scandium platinum germanide Sc2PtGe (P21/m, No. 11) / r2SCAN / average interband ε_2 from 800 to 2500 nm 32.2 / mean absorption cross section per unit volume of a small sphere in water at wavelengths from 700 to 1350 nm 4.3 μm² per μm³ / mean absorption cross section per unit volume of a small sphere in water at wavelengths from 400 to 700 nm 17.7 μm² per μm³
ordered RhSn0.5Si0.5 (Pmmn, No. 59) / r2SCAN / average interband ε_2 from 800 to 2500 nm 19.0 / mean absorption cross section per unit volume of a small sphere in water at wavelengths from 700 to 1350 nm 6.1 μm² per μm³ / mean absorption cross section per unit volume of a small sphere in water at wavelengths from 400 to 700 nm 16.3 μm² per μm³
Heusler MnCo2Ge / r2SCAN / average interband ε_2 from 800 to 2500 nm 10.7 / mean absorption cross section per unit volume of a small sphere in water at wavelengths from 700 to 1350 nm 8.8 μm² per μm³ / mean absorption cross section per unit volume of a small sphere in water at wavelengths from 400 to 700 nm 7.2 μm² per μm³
niobium rhodium germanide NbRhGe (Pnma, No. 62) / r2SCAN / average interband ε_2 from 800 to 2500 nm 43.1 / mean absorption cross section per unit volume of a small sphere in water at wavelengths from 700 to 1350 nm 3.3 μm² per μm³ / mean absorption cross section per unit volume of a small sphere in water at wavelengths from 400 to 700 nm 11.5 μm² per μm³
Sc-Ni-Bi compound Sc12Ni6Bi (R-3, No. 148) / r2SCAN / average interband ε_2 from 800 to 2500 nm 35.8 / mean absorption cross section per unit volume of a small sphere in water at wavelengths from 700 to 1350 nm 5.5 μm² per μm³ / mean absorption cross section per unit volume of a small sphere in water at wavelengths from 400 to 700 nm 15.7 μm² per μm³
Zr-Rh-Cu compound ZrRhCu (Cmcm, No. 63) / r2SCAN / average interband ε_2 from 800 to 2500 nm 38.8 / mean absorption cross section per unit volume of a small sphere in water at wavelengths from 700 to 1350 nm 5.5 μm² per μm³ / mean absorption cross section per unit volume of a small sphere in water at wavelengths from 400 to 700 nm 13.4 μm² per μm³
scandium titanium nitride ScTi2N2 (Immm, No. 71) / r2SCAN / average interband ε_2 from 800 to 2500 nm 20.0 / mean absorption cross section per unit volume of a small sphere in water at wavelengths from 700 to 1350 nm 7.6 μm² per μm³ / mean absorption cross section per unit volume of a small sphere in water at wavelengths from 400 to 700 nm 16.3 μm² per μm³
Dy-Mg-Pd compound DyMgPd (P-62m, No. 189) / r2SCAN / average interband ε_2 from 800 to 2500 nm 43.2 / mean absorption cross section per unit volume of a small sphere in water at wavelengths from 700 to 1350 nm 5.5 μm² per μm³ / mean absorption cross section per unit volume of a small sphere in water at wavelengths from 400 to 700 nm 26.2 μm² per μm³
Ti-W compound TiW3 (Immm, No. 71) / r2SCAN / average interband ε_2 from 800 to 2500 nm 44.7 / mean absorption cross section per unit volume of a small sphere in water at wavelengths from 700 to 1350 nm 3.8 μm² per μm³ / mean absorption cross section per unit volume of a small sphere in water at wavelengths from 400 to 700 nm 11.4 μm² per μm³
CaCu9Cd2 (P4/mbm) / r2SCAN / average interband ε_2 from 800 to 2500 nm 46.8 / mean absorption cross section per unit volume of a small sphere in water at wavelengths from 700 to 1350 nm 2.1 μm² per μm³ / mean absorption cross section per unit volume of a small sphere in water at wavelengths from 400 to 700 nm 21.8 μm² per μm³
Ta-Mo-Fe compound Ta4MoFe (P4/mmm, No. 123) / r2SCAN / average interband ε_2 from 800 to 2500 nm 50.1 / mean absorption cross section per unit volume of a small sphere in water at wavelengths from 700 to 1350 nm 3.7 μm² per μm³ / mean absorption cross section per unit volume of a small sphere in water at wavelengths from 400 to 700 nm 11.3 μm² per μm³
zirconium tantalum nitride ZrTa2N4 (C2/m, No. 12) / r2SCAN / average interband ε_2 from 800 to 2500 nm 16.8 / mean absorption cross section per unit volume of a small sphere in water at wavelengths from 700 to 1350 nm 11.8 μm² per μm³ / mean absorption cross section per unit volume of a small sphere in water at wavelengths from 400 to 700 nm 24.4 μm² per μm³